Computed values

reactant-side minimum of Rh(acac)(CO) + HF = RhH(acac)F(CO), a gas-phase oxidative addition, singlet; acac: acetylacetonate
functional: ωB97X-D3(BJ)
F–H distance (bond broken in the reaction): 0.96 Å
F-H MBO (bond broken on reaction): 0.88
Rh–F separation for the bond created by the reaction: 2.25 Å
MBO(Rh–F) for the bond formed during the reaction: 0.26
Rh–H separation for the bond created by the reaction: 2.34 Å
MBO(Rh–H) for the bond formed during the reaction: 0.00